Simulation summary

When Sc3Ir3SiP2 (P-62m) is calculated with phonons alone in r²SCAN, at 300 K, the r2SCAN electron mean free path at 300 K is 4.8 nm.